Formula, Symmetry, Method, Result
BaCoIrO₆, No. 149, GGA-PBEsol, "electronic density of states near the Fermi level (within about 0.4 eV) 0.580 states/eV per atom; VRH shear modulus G 37.89 GPa; VRH Young's modulus 101.0 GPa; highest Gamma-point phonon wavenumber of the calculated cell 713.0 1/cm; E_mix (ref. BaIr₂O₆ and BaCo₂O₆, both P-31m) -58.35 meV atom⁻¹; isotropic Poisson ratio (VRH) 0.332"
Y₂CrN, No. 12, HSE06, electronic density of states near the Fermi level (within about 0.4 eV) 0.386 states/eV per atom; spin polarization near the Fermi level -2.38 %; largest local magnetic moment (spin contribution) 4.377 μB
FeRu2Al, R-3m, r²SCAN, electronic density of states near the Fermi level (within about 0.4 eV) 0.555 states/eV per atom; highest Gamma-point phonon wavenumber of the calculated cell 347.4 1/cm; largest local magnetic moment (spin contribution) 3.135 μB
MgIn₃, No. 69, HSE06, electronic density of states near the Fermi level (within about 0.4 eV) 0.373 states/eV per atom